{"compound": "BeMo", "space_group": "Cmcm, orthorhombic", "method": "r2SCAN", "magnetic moment [μB/atom]": 0.00}
{"compound": "In3La", "space_group": "Pm-3m, cubic", "system": "spin-orbit: if heavy", "method": "linear response in r²SCAN", "r2SCAN electron-phonon coupling constant λ including any spin-orbit correction": 0.58}